Computed values

Crystal, Case, Theory, Remark, C_Q(⁶⁷Zn) [MHz], EFG asymmetry parameter η
non-crystalline InGaZnO4 formed by cooling at 270 kelvin per picosecond, "Zn atom (with a share of the trapped electrons; neighbours O at 1.93, 1.95 and 2.01 Å; nearest metal Zn at 2.62 Å; 4.1 Å from the defect) at interstitial H (charge -1; as a hydroxyl; nearest metals Zn at 2.5 Å, Ga at 2.6 Å, Zn at 2.6 Å, Ga at 2.8 Å and In at 2.8 Å)", HSE06 on r2SCAN geometries, "such values missed their lab check; a learned potential made the glass; it may ionize in a larger cell; metals trap two of the electrons, and in HSE06 such forms are almost never as stable as charge +1", 20.4, 0.26